DFT results

Compound	System	Theory	Remark	Result
alpha-cristobalite SiO2 (101) surface carrying 4.9 × 10¹⁴ single silanols/cm²	band of the Si-Si stretch of Si bonded to three Cl and Si (mixed with the symmetric Si-Cl stretch of Cl bonded to Si; one mode per cell) at the reacting site after the step O-SiMe3* + Si2Cl6 → O-Si(SiCl3)Cl2* + SiMe3Cl (earlier: SiMe3(NMe2) binds at O-H and loses NMe2 as HNMe2; SiCl3 = trichlorosilyl), in-plane cell area of 1.6 nm²	PBEsol	not checked against measurements; the product may have lower forms; rough, from few k-points	infrared intensity (per cell, summed over both in-plane directions) 60 km/mol
β-Si3N4(0001) with 6.0 OH and 6.0 NH per nm²	band of the rock of CH3 bonded to Si (mixed with the antisymmetric Si-C stretch of CH3 bonded to Si; the 2nd highest in wavenumber of 3 such; 2 modes per cell) at the reacting site after the step O-H* + SiMe3(NMe2) → O-SiMe3* + HNMe2, 1.5 nm² cell	PBEsol	not checked against measurements; the product may have lower forms; rough, from few k-points	infrared intensity (per cell, summed over both in-plane directions) 88 km/mol
H/Si(001)-(2×1) (fully covered apart from the reacting sites)	band of the symmetric Ge-H stretch of GeH3 bonded to Si (one mode per cell) at the reacting site after the step Ge2H6(g) → GeH3* + GeH3* (at the two atoms of one dimer (bare Si and bare Sn)), in-plane cell area of 2.4 nm²	rev-vdW-DF2	not checked against measurements; the product may have lower forms	infrared intensity (per cell, field normal to the surface) 18 km/mol